Simulation summary

Within PBEsol, the band of the Si-O stretch of OH bonded to Si (mixed with the antisymmetric Si-O stretch of O bonded to two Si; the lower in wavenumber of 2 such; one mode per cell) at the reacting site after the step O-H* + O-Si(nPr)Cl2* → (O)2Si(nPr)Cl* + HCl (earlier: Si(nPr)Cl3 binds at O-H and loses Cl as HCl) on amorphous SiO2 with 4.1 OH/nm² (cell area 1.5 nm²) (remark: such values missed their lab check in r2SCAN+rVV10; one small patch, and a learned potential made the glass; the product may have lower forms) is found to have a vibrational frequency in the harmonic approximation of 964 cm⁻¹.